DFT results

crystal & system & method & remark & desorption energy of the gaseous product [eV] \\
\hline
non-crystalline SiO$_2$ with free OH at an areal density of 1.4 nm⁻² & etch step (*O)2SiF2 + HF(g) + HF(g) → (*O)SiF3 + *OH + HF(g) (HF breaking the Si-O back bond, with a second HF as the proton's relay; once the site has reacted with 1 HF), central Si with r(Si–F) = 1.58, 1.58 Å and r(Si–O) = 1.59, 1.60 Å before reaction, scissile bond 1.60 Å, A$_{cell}$ = 1.45 nm² & RPBE//r2SCAN+rVV10 & not checked against measurements; a better way to the gas may need less; one patch of a glass that a learned potential made; one site of one small amorphous model; the surface is metastable, as it has a lower form & 0.13 \\